Simulation summary

Fe₃Al (triiron aluminide) (space group Immm, #71)
functional: r2SCAN meta-GGA
mean Bader basin volume V_Bader of Fe: 13.6 Å³
mean Bader basin volume V_Bader of Al: 8.0 Å³

CaFe₂AsN (space group Cmcm, #63)
functional: r2SCAN meta-GGA
mean Bader basin volume V_Bader of Ca: 12.2 Å³
mean Bader basin volume V_Bader of Fe: 12.1 Å³
mean Bader basin volume V_Bader of As: 21.1 Å³
mean Bader basin volume V_Bader of N: 14.5 Å³

Sr₃CaAu₄ (space group Im3̄m, #229)
functional: r2SCAN meta-GGA
mean Bader basin volume V_Bader of Sr: 19.0 Å³
mean Bader basin volume V_Bader of Ca: 15.0 Å³
mean Bader basin volume V_Bader of Au: 35.2 Å³

CuZn₂Cl₆ (space group C2/c, #15)
functional: r2SCAN+U+rVV10
mean Bader basin volume V_Bader of Cu: 12.3 Å³
mean Bader basin volume V_Bader of Zn: 12.3 Å³
mean Bader basin volume V_Bader of Cl: 29.0 Å³

Y₂ZrZn₃ (space group P3̄m1, #164)
functional: r2SCAN meta-GGA
mean Bader basin volume V_Bader of Y: 16.8 Å³
mean Bader basin volume V_Bader of Zr: 19.9 Å³
mean Bader basin volume V_Bader of Zn: 24.5 Å³

Ba₂B₂O₅ (barium pyroborate) (space group P2₁/c, #14)
functional: r2SCAN meta-GGA
mean Bader basin volume V_Bader of Ba: 25.4 Å³
mean Bader basin volume V_Bader of B: 1.8 Å³
mean Bader basin volume V_Bader of O: 17.7 Å³

Pr₃Pt₄ (space group R3̄, #148)
functional: r2SCAN meta-GGA
mean Bader basin volume V_Bader of Pr: 18.9 Å³
mean Bader basin volume V_Bader of Pt: 25.7 Å³

AlCrNbO6 (space group P42nm)
functional: r2SCAN+U
mean Bader basin volume V_Bader of Al: 3.2 Å³
mean Bader basin volume V_Bader of Cr: 6.8 Å³
mean Bader basin volume V_Bader of Nb: 8.8 Å³
mean Bader basin volume V_Bader of O: 11.9 Å³

BiMnO₄ (space group Cmcm, #63)
functional: r2SCAN+U
mean Bader basin volume V_Bader of Bi: 17.6 Å³
mean Bader basin volume V_Bader of Mn: 7.9 Å³
mean Bader basin volume V_Bader of O: 15.4 Å³

Tl2ZnNiF6 (space group P4/mmm)
functional: r2SCAN+U
mean Bader basin volume V_Bader of Tl: 23.6 Å³
mean Bader basin volume V_Bader of Zn: 8.6 Å³
mean Bader basin volume V_Bader of Ni: 8.8 Å³
mean Bader basin volume V_Bader of F: 12.3 Å³

ZrAu₂Zn₆ (space group C2/m, #12)
functional: r2SCAN meta-GGA
mean Bader basin volume V_Bader of Zr: 14.4 Å³
mean Bader basin volume V_Bader of Au: 22.3 Å³
mean Bader basin volume V_Bader of Zn: 13.8 Å³

Ca₅Si₂Bi₂ (space group Cmce, #64)
functional: r2SCAN+rVV10
mean Bader basin volume V_Bader of Ca: 15.6 Å³
mean Bader basin volume V_Bader of Si: 39.0 Å³
mean Bader basin volume V_Bader of Bi: 51.8 Å³